r²SCAN + Boltzmann transport with a constant mean free path predicts that Lu3Cu4Si4 (space group Immm) (r2SCAN structure, axes a < b < c) (remark: this method missed its lab check; so anisotropic that a polycrystal's value can lie far from the mean) has an apparent carrier density from the size of the mean Hall coefficient at 295 K of 0.871 ×10²² cm⁻³ and a Hall mobility at 295 K per nm of mean free path of 2.57 cm²/(V s).